| compound | space group | method | result |
|---|---|---|---|
| In2Se3 | #44 | r²SCAN+rVV10 | elastic constant (C11) 69.0 GPa; elastic constant (C12) 8.1 GPa; elastic constant (C13) 20.5 GPa; elastic constant (C22) 54.9 GPa; elastic constant (C23) 22.9 GPa; elastic constant (C33) 36.8 GPa |
| Y4SbAs2P | P2/m | r²SCAN+rVV10 | elastic constant (C44) 69.2 GPa; elastic constant (C55) 68.7 GPa; elastic constant (C66) 53.9 GPa; elastic constant (C15) -19.3 GPa; elastic constant (C25) 19.4 GPa; elastic constant (C35) 0.5 GPa |
| RbWOBr4 | #12 | r²SCAN+U+rVV10 | elastic constant (C46) -3.6 GPa |
| Ag2InGaSe4 | #82 | r²SCAN+rVV10 | elastic constant (C11) 71.6 GPa; elastic constant (C12) 51.8 GPa; elastic constant (C13) 50.0 GPa; elastic constant (C33) 62.7 GPa; elastic constant (C44) 15.5 GPa; elastic constant (C66) 22.6 GPa |
| Nb5Ni | #65 | r2SCAN meta-GGA | elastic constant (C11) 252 GPa; elastic constant (C12) 147 GPa; elastic constant (C13) 135 GPa; elastic constant (C22) 265 GPa; elastic constant (C23) 142 GPa; elastic constant (C33) 271 GPa |
| GdRhZn | #62 | r2SCAN meta-GGA | elastic constant (C11) 149 GPa; elastic constant (C12) 87.9 GPa; elastic constant (C13) 70.7 GPa; elastic constant (C22) 129 GPa; elastic constant (C23) 101 GPa; elastic constant (C33) 157 GPa |
| GaTi2V2S8 | #44 | r2SCAN meta-GGA | elastic constant (C44) 45.7 GPa; elastic constant (C55) 45.4 GPa; elastic constant (C66) 33.2 GPa |
| SrCu2GeSi | #107 | r2SCAN meta-GGA | elastic constant (C11) 173 GPa; elastic constant (C12) 29.4 GPa; elastic constant (C13) 55.1 GPa; elastic constant (C33) 150 GPa; elastic constant (C44) 60.4 GPa; elastic constant (C66) 43.5 GPa |
| C3H8N10O4 | #2 | r²SCAN+rVV10 | elastic constant (C11) 27.3 GPa; elastic constant (C12) 8.8 GPa; elastic constant (C13) 15.1 GPa; elastic constant (C22) 50.4 GPa; elastic constant (C23) 16.0 GPa; elastic constant (C33) 29.6 GPa |
| Ag5Au4Sb | #2 | r2SCAN meta-GGA | elastic constant (C24) -6.9 GPa; elastic constant (C25) 4.6 GPa; elastic constant (C26) 5.8 GPa; elastic constant (C34) -2.3 GPa; elastic constant (C35) -11.4 GPa; elastic constant (C36) 2.1 GPa |
| Sc8Al2Sn | #12 | r2SCAN meta-GGA | elastic constant (C44) 44.6 GPa; elastic constant (C55) 26.2 GPa; elastic constant (C66) 51.0 GPa; elastic constant (C15) -15.5 GPa; elastic constant (C25) 24.3 GPa; elastic constant (C35) -10.0 GPa |
| ScIrPt2 | #123 | r2SCAN meta-GGA | elastic constant (C11) 357 GPa; elastic constant (C12) 174 GPa; elastic constant (C13) 172 GPa; elastic constant (C33) 370 GPa; elastic constant (C44) 158 GPa; elastic constant (C66) 149 GPa |
| 1H-CaAlSi | - | r2SCAN meta-GGA | elastic constant (C11) 158 GPa; elastic constant (C12) 65.3 GPa; elastic constant (C13) 17.5 GPa; elastic constant (C33) 80.7 GPa; elastic constant (C44) 38.6 GPa |
| SrSmCuS3 | #62 | r2SCAN meta-GGA | elastic constant (C44) 39.9 GPa; elastic constant (C55) 24.4 GPa; elastic constant (C66) 35.4 GPa |
| Cr3Pd12Zn | #123 | r2SCAN meta-GGA | elastic constant (C11) 211 GPa; elastic constant (C12) 147 GPa; elastic constant (C13) 151 GPa; elastic constant (C33) 208 GPa; elastic constant (C44) 84.1 GPa; elastic constant (C66) 79.7 GPa |
| CaFeNiAs2 | #119 | r2SCAN meta-GGA | elastic constant (C11) 154 GPa; elastic constant (C12) 41.1 GPa; elastic constant (C13) 54.6 GPa; elastic constant (C33) 57.5 GPa; elastic constant (C44) 27.2 GPa; elastic constant (C66) 35.9 GPa |
| Sc4SiS2 | #63 | r2SCAN meta-GGA | elastic constant (C11) 163 GPa; elastic constant (C12) 70.3 GPa; elastic constant (C13) 51.8 GPa; elastic constant (C22) 140 GPa; elastic constant (C23) 70.9 GPa; elastic constant (C33) 167 GPa |
| Au6InSn | #139 | r2SCAN meta-GGA | elastic constant (C11) 129 GPa; elastic constant (C12) 83.5 GPa; elastic constant (C13) 103 GPa; elastic constant (C33) 223 GPa; elastic constant (C44) 18.7 GPa; elastic constant (C66) 9.1 GPa |
| Pt3Sn2Ge2 | #12 | r2SCAN meta-GGA | elastic constant (C11) 197 GPa; elastic constant (C12) 72.1 GPa; elastic constant (C13) 95.4 GPa; elastic constant (C22) 152 GPa; elastic constant (C23) 110 GPa; elastic constant (C33) 151 GPa |
| Ca2CuGa | #11 | r2SCAN meta-GGA | elastic constant (C46) 4.0 GPa |
| CuCdAlS3 | #8 | r2SCAN meta-GGA | elastic constant (C46) -7.3 GPa |
| Ba2LaFeO5 | #14 | r²SCAN+U | elastic constant (C44) 30.4 GPa; elastic constant (C55) 36.8 GPa; elastic constant (C66) 28.5 GPa; elastic constant (C15) 5.1 GPa; elastic constant (C25) -0.6 GPa; elastic constant (C35) 0.2 GPa |
| ScHf2 | #15 | r2SCAN meta-GGA | elastic constant (C44) 57.0 GPa; elastic constant (C55) 57.3 GPa; elastic constant (C66) 55.2 GPa; elastic constant (C15) -0.8 GPa; elastic constant (C25) -0.1 GPa; elastic constant (C35) -0.5 GPa |
| Sc6ZnP2S3 | #12 | r2SCAN meta-GGA | elastic constant (C46) -20.2 GPa |
| IrGaAl4 | #141 | r2SCAN meta-GGA | elastic constant (C11) 149 GPa; elastic constant (C12) 74.6 GPa; elastic constant (C13) 81.4 GPa; elastic constant (C33) 169 GPa; elastic constant (C44) 62.2 GPa; elastic constant (C66) 66.6 GPa |
| Sr(BH4)2 | #60 | r2SCAN meta-GGA | elastic constant (C44) 9.9 GPa; elastic constant (C55) 7.3 GPa; elastic constant (C66) 4.4 GPa |
| Ba3Mg7In2 | #10 | r2SCAN meta-GGA | elastic constant (C44) 14.8 GPa; elastic constant (C55) 16.8 GPa; elastic constant (C66) 22.2 GPa; elastic constant (C15) -3.3 GPa; elastic constant (C25) 3.5 GPa; elastic constant (C35) -0.9 GPa |
| Hf4RuZn3 | #123 | r2SCAN meta-GGA | elastic constant (C11) 212 GPa; elastic constant (C12) 111 GPa; elastic constant (C13) 115 GPa; elastic constant (C33) 177 GPa; elastic constant (C44) 83.5 GPa; elastic constant (C66) 92.4 GPa |
| ordered ScIn0.75Ga0.25 | #123 | r2SCAN meta-GGA | elastic constant (C11) 101 GPa; elastic constant (C12) 58.6 GPa; elastic constant (C13) 58.3 GPa; elastic constant (C33) 117 GPa; elastic constant (C44) 62.1 GPa; elastic constant (C66) 52.5 GPa |
| Ca8Mg2Ga | #12 | r2SCAN meta-GGA | elastic constant (C44) 15.9 GPa; elastic constant (C55) 9.0 GPa; elastic constant (C66) 12.7 GPa; elastic constant (C15) -4.3 GPa; elastic constant (C25) 0.9 GPa; elastic constant (C35) 2.7 GPa |
| Y4RhSe2S | #10 | r2SCAN meta-GGA | elastic constant (C44) 55.6 GPa; elastic constant (C55) 35.6 GPa; elastic constant (C66) 44.5 GPa; elastic constant (C15) -4.9 GPa; elastic constant (C25) 12.9 GPa; elastic constant (C35) -0.1 GPa |
| Ti3NbIr2 | #65 | r2SCAN meta-GGA | elastic constant (C44) 94.8 GPa; elastic constant (C55) 91.1 GPa; elastic constant (C66) 111 GPa |